{"compound": "Ir₂AuZn₃(110) surface", "space_group": "P4/mmm", "system": "t_film = 8.7 Å", "method": "PET-OMat-S (machine-learned potential)", "surface energy [J/m2]": 1.29}
{"compound": "VFe₂Pt₃(101) surface", "space_group": "P4/mmm", "system": "t_film = 10.5 Å", "method": "r2SCAN", "remark": "doubtful", "surface energy [J/m2]": 2.27}
{"compound": "TaRu₂Ge(100) surface", "space_group": "I4/mmm", "system": "t_film = 10.3 Å", "method": "r2SCAN+SOC", "surface energy [J/m2]": 2.41}
{"compound": "BaScAuSe₃(010) surface", "space_group": "P2₁/m", "system": "t_film = 6.1 Å", "method": "r2SCAN", "surface energy [J/m2]": 0.60}